delta′-Ti₂N in I4₁/amd, substitutional antimony on the titanium site, 1 of 20 replaced / r²SCAN / cell parameter along the c axis 8.918 Å / ⟨d_NN⟩ (dopant site, 3-fold coordination) 2.591 Å / change in average atomic volume 2.675 %
SiTe₂ in P4₁2₁2 / HSE (remark: doubtful: two programs disagree under PBEsol) / cell parameter along the c axis 9.458 Å
BaBi₄O₆Br₂ in I4/mmm, substitutional chlorine on the oxygen site (next to 2 Bi), 1 of 12 replaced / r2SCAN+D3(BJ) / cell parameter along the c axis 32.03 Å / ⟨d_NN⟩ (dopant site, 2-fold coordination) 2.590 Å / change in average atomic volume 3.687 %
In₇AlAs₅Sb₃ in Pm, substitutional tellurium on the arsenic site (site 1 of 5), 1 of 10 replaced / r²SCAN (remark: doubtful) / cell parameter along the c axis 14.66 Å